Simulation summary

the reaction Ir(CH2CHCH2)3* → Ir(CH2CHCH2)2(CH2CCH2)* + H* on Ir(111) precovered with 5.0 CH3C per nm², 1.61 nm² cell / optB88-vdW//rev-vdW-DF2 (remark: this method puts whole depositions too far uphill) / energy change of the surface reaction, each species adsorbed on its own: -1.74 eV